rev-vdW-DF2 gives SnSb2As2 (R-3m) an E_f of 0.04 eV per atom.
r2SCAN+rVV10 predicts that CsSbF6 (R-3) has a density of 4.47 g cm⁻³, a signed distance to the hull of all other phases (positive above) of -98 meV atom⁻¹ and a cohesive energy per atom of 3.95 eV per atom.
r2SCAN meta-GGA predicts that Li2MgSi (P6_3mc) has an ω_max(Γ) without LO-TO splitting of 452 cm-1, a frequency of the lowest-lying optical mode of 123 cm-1 and a root mean square phonon frequency ω_rms of 286 cm-1.
r2SCAN+rVV10 predicts that Rb7NaZn2O6 (P-1) has a theoretical Kane parameter Ep for the transition across the lowest direct bandgap of 0.77 eV.
GGA-PBEsol gives Cu3In2Ga (P6/mmm) an E_f of -0.04 eV per atom.
r2SCAN with spin-orbit coupling predicts that Sr2Cd3O5 (R3m) has an αR (CBM, r2SCAN) of 0.02 eV Å and a valley splitting at the valence band maximum (r2SCAN) of 0.000 meV.
r2SCAN, from the Fermi surface predicts that Sc4RuCd5 (P4/m) has a mean plasma frequency of 3.58 eV.
r2SCAN+rVV10 gives CsC2O2 (C2/m) (remark: without LO-TO splitting) a maximum zone-center phonon frequency (no LO-TO splitting) of 1788 cm-1.
r2SCAN meta-GGA predicts that LiLaS2 (Fd-3m) has a cell volume per atom of 23.8 Å^3/atom.
r2SCAN meta-GGA predicts that Na2Sr2Hg (I4/mmm) has a magnetic moment of 0.00 Bohr magnetons per atom.
r2SCAN meta-GGA gives BaSr2Ca (P4/mmm) a theoretical band gap Eg of 0.00 eV.
r2SCAN+rVV10 predicts that NbSbO4 (Cc) has an E_f of -2.34 eV per atom.